Calculated properties

Task: estimate the DFT-LDA result for the (101) CaCu8As4 surface [I4/m] (thickness t = 3.6 Å).
Answer: density of states within about 0.2 eV of the Fermi level 0.551 states/eV per atom

Task: estimate the DFT (r2SCAN) result for Sc3NiZn2 [P4/mmm].
Answer: density of states within about 0.2 eV of the Fermi level 0.684 states/eV per atom

Q: What does HISS give for the (100) TiNbGe surface [P4/nmm] (thickness t = 10.8 Å)?
A: The density of states within about 0.2 eV of the Fermi level is 0.494 states/eV per atom.

Task: estimate the DFT (PBEsol) result for IrGe4 [Ccce].
Answer: density of states within about 0.2 eV of the Fermi level 0.325 states/eV per atom

Q: What does hybrid DFT (HSE06) give for a (010) slab of PdNi2P (about 8 Å thick, orientation given in the ordered crystal's axes, with platinum in place of the outermost palladium)?
A: The density of states within about 0.2 eV of the Fermi level is 0.335 states/eV per atom.

Task: estimate the DFT-LDA result for the (11-20) surface of Sc2PBi [R3m] (5.6 Å film).
Answer: density of states within about 0.2 eV of the Fermi level 0.826 states/eV per atom

Task: estimate the r2SCAN+D3(BJ)-ATM result for the (100) surface of ScNb2Si2 [P4/mbm] (13.7 Å film).
Answer: density of states within about 0.2 eV of the Fermi level 0.672 states/eV per atom

Task: estimate the hybrid DFT (HSE06) result for the (001) Pd5Au2Zn2 surface [C2/m] (thickness t = 11.3 Å).
Answer: density of states within about 0.2 eV of the Fermi level 0.307 states/eV per atom

Task: estimate the WC result for the (100) LaCo2B2 surface [I4/mmm] (thickness t = 7.1 Å).
Answer: density of states within about 0.2 eV of the Fermi level 0.802 states/eV per atom

Task: estimate the hybrid DFT (HSE06) result for the (110) Mg4Pd5Cu surface [P4/mmm] (thickness t = 8.9 Å) (remark: doubtful).
Answer: density of states within about 0.2 eV of the Fermi level 0.341 states/eV per atom

Task: estimate the DFT (PBEsol) result for a (100) slab of Y3Sc7 (approx. thickness: 8 Å, orientation: {110} (parent cubic basis)).
Answer: density of states within about 0.2 eV of the Fermi level 2.020 states/eV per atom

Task: estimate the DFT (PBEsol) result for the (11-20) Ni3AuSn6 surface [R-3m] (thickness t = 6.4 Å).
Answer: density of states within about 0.2 eV of the Fermi level 0.598 states/eV per atom

Q: What does WC give for the (100) LaNiAgSi2 surface [P4/nmm] (thickness t = 8.3 Å)?
A: The density of states within about 0.2 eV of the Fermi level is 0.624 states/eV per atom.

Q: What does DFT (r2SCAN) give for the (100) surface of CaPdPtGe2 [P4/nmm] (6.5 Å film) (remark: doubtful)?
A: The density of states within about 0.2 eV of the Fermi level is 0.544 states/eV per atom.

Task: estimate the DFT (PBEsol) result for the (11-20) Hf3Co2NiSi3 surface [P3m1] (thickness t = 7.9 Å).
Answer: density of states within about 0.2 eV of the Fermi level 0.610 states/eV per atom

Q: What does DFT (PBEsol) give for a (110) slab of AuAg6Zn2 (about 11 Å thick, orientation given in the ordered crystal's axes, with indium in place of the outermost silver)?
A: The density of states within about 0.2 eV of the Fermi level is 0.327 states/eV per atom.

Q: What does DFT (PBEsol) give for a (110) slab of TaCuZn2 (thickness ~8 Å, Ni replacing the outermost Cu atoms)?
A: The density of states within about 0.2 eV of the Fermi level is 0.531 states/eV per atom.

Q: What does hybrid DFT (HSE06) give for the (100) Ga5Al7 surface [C2/m] (thickness t = 6.6 Å) (remark: doubtful)?
A: The density of states within about 0.2 eV of the Fermi level is 0.289 states/eV per atom.

Task: estimate the DFT (PBEsol) result for the (0001) AmCl3 surface [P63/m] (thickness t = 8.2 Å) (remark: doubtful).
Answer: density of states within about 0.2 eV of the Fermi level 1.745 states/eV per atom and spin polarisation near the Fermi level 100 %

Task: estimate the DFT (PBEsol) result for the (110) Ti2MoAu surface [P4/mmm] (thickness t = 11.3 Å).
Answer: density of states within about 0.2 eV of the Fermi level 0.929 states/eV per atom

Task: estimate the hybrid DFT (HSE06) result for LaZnAsN [R3m].
Answer: density of states within about 0.2 eV of the Fermi level 0.580 states/eV per atom and mean Fermi velocity 3.545 10⁵ m/s

Q: What does vdW-DF2 give for the (001) Sn3Se4 surface [C2/m] (thickness t = 12.4 Å)?
A: The density of states within about 0.2 eV of the Fermi level is 0.242 states/eV per atom.

Q: What does DFT (r2SCAN) give for a (100) slab of TaGa2Al (t_film ≈ 11 Å, surface ∥ parent {110}_tet, In replacing the outermost Al)?
A: The density of states within about 0.2 eV of the Fermi level is 0.399 states/eV per atom.

Q: What does DFT (r2SCAN) give for the (100) CoGe2 surface [C2/m] (thickness t = 7.2 Å)?
A: The density of states within about 0.2 eV of the Fermi level is 0.518 states/eV per atom.

Task: estimate the vdW-DF2 result for the (11-20) Sc4Au2AgGa surface [R-3m] (thickness t = 11.9 Å).
Answer: density of states within about 0.2 eV of the Fermi level 1.007 states/eV per atom

Task: estimate the hybrid DFT (HSE06) result for the (010) NbCoAs surface [Pnma] (thickness t = 5.6 Å).
Answer: density of states within about 0.2 eV of the Fermi level 0.460 states/eV per atom

Q: What does r2SCAN+rVV10 give for the (110) Ti5Mn4Co surface [P4/mmm] (thickness t = 8.3 Å) (remark: doubtful)?
A: The density of states within about 0.2 eV of the Fermi level is 0.861 states/eV per atom, the spin polarisation near the Fermi level is -37.78 % and the largest spin moment on one atom is 3.377 μB.

Q: What does MGGAC give for the (10-10) CaIr2RhAl4 surface [R-3m] (thickness t = 6.1 Å)?
A: The density of states within about 0.2 eV of the Fermi level is 0.346 states/eV per atom.

Q: What does DFT (PBEsol) give for the (001) TaRh2 surface [Pnma] (thickness t = 16.5 Å)?
A: The density of states within about 0.2 eV of the Fermi level is 0.550 states/eV per atom.

Task: estimate the DFT (r2SCAN) result for the (100) YCo2Ge2 surface [I4/mmm] (thickness t = 3.9 Å).
Answer: density of states within about 0.2 eV of the Fermi level 0.936 states/eV per atom

Q: What does DFT (r2SCAN) give for the (11-20) Cu2SnP2 surface [P-3m1] (thickness t = 5.7 Å)?
A: The density of states within about 0.2 eV of the Fermi level is 0.543 states/eV per atom.

Task: estimate the mBEEF result for the (001) In6GaSn2 surface [C2/m] (thickness t = 10.1 Å).
Answer: density of states within about 0.2 eV of the Fermi level 0.371 states/eV per atom